Calculated properties

Q: What does DFT (PBE) give for AlO$_{3}$Sc (space group R3, #146) (on the lattice of GaAlO3) (remark: doubtful: the result may have an error that comes from the set-up or the analysis)?
A: The mean first-shell distance ⟨R⟩ for the Sc site is 2.031 angstrom.

Q: What does rev-vdW-DF2 give for ordered Sc$_{1.5}$Al$_{0.5}$BN$_{3}$ (space group Cm, #8)?
A: The mean first-shell distance ⟨R⟩ for the Sc site is 2.073 angstrom.

Task: estimate the DFT (PBEsol) result for Sc2FeAlO6 (space group C2/m).
Answer: mean first-shell distance ⟨R⟩ for the Sc site 2.011 angstrom

Q: What does PBE+D3(BJ) give for ordered BiScSe$_{1.5}$Te$_{1.5}$ (space group Cm, #8)?
A: The mean first-shell distance ⟨R⟩ for the Sc site is 2.846 angstrom.

Q: What does DFT (PBE) give for AlO$_{6}$Sc$_{3}$ (space group Cm, #8)?
A: The mean first-shell distance ⟨R⟩ for the Sc site is 2.090 angstrom.

Task: estimate the DFT (PBE) result for InO$_{6}$Sc$_{3}$ (space group Cm, #8).
Answer: mean first-shell distance ⟨R⟩ for the Sc site 2.131 angstrom

Q: What does DFT-LDA give for Sc2GaAlO6 (space group Cm)?
A: The mean first-shell distance ⟨R⟩ for the Sc site is 2.109 angstrom.